DFT results

Within r²SCAN, the Σ9 (111)/(-1-15)[1-10] asymmetric tilt grain boundary in rock-salt MgO (remark: from thin grains and few k-points, so it can be tenths of an eV off; the two grains' band edges are offset, which narrows the gap) is found to have a topmost occupied level with respect to the bulk VBM of 0.18 eV and a lowest empty level relative to the bottom of the bulk conduction band of -1.56 eV. the Σ19 (116)[1-10] symmetric tilt grain boundary in diamond-cubic Si was studied in GGA-PBEsol (remark: from thin grains and few k-points, so it can be tenths of an eV off; a lower structure may exist; may depend on the cell's size), where its topmost occupied level with respect to the bulk VBM equals -0.09 eV and its lowest empty level relative to the bottom of the bulk conduction band equals -0.01 eV. the Σ27 (115)[1-10] symmetric tilt grain boundary in diamond-cubic C was studied in r²SCAN (remark: from thin grains and few k-points, so it can be tenths of an eV off; a lower structure may exist), where its topmost occupied level with respect to the bulk VBM equals -0.40 eV and its lowest empty level relative to the bottom of the bulk conduction band equals -0.21 eV.